Task: estimate the rMS-RPBEl result for hexagonal barium titanium selenide (-1% uniaxial deformation along [0001]).
Answer: E_strained − E_unstrained 0.847 meV atom⁻¹ and applied uniaxial stress (σ > 0 for tension) -0.788 GPa

Task: estimate the rigid-ion Morse (force field) result for karrooite (magnesium dititanate) (biaxially strained by -0.8% in the (010) plane).
Answer: E_strained − E_unstrained 1.587 meV atom⁻¹ and avg. in-plane stress (+ = tension) -2.765 GPa

Task: estimate the EAM (force field) result for Ti₁₂FeCo₃ (C2/m) (biaxially strained by -3% in the (001) plane).
Answer: E_strained − E_unstrained 23.70 meV atom⁻¹ and avg. in-plane stress (+ = tension) -8.248 GPa

Q: What does MACE-MPA-0+D3(BJ) (machine-learned potential) give for YBrClI (P-1) (+1% uniaxial deformation along [010], cell otherwise fixed)?
A: The E_strained − E_unstrained is 0.653 meV atom⁻¹ and the applied uniaxial stress (σ > 0 for tension) is 0.673 GPa.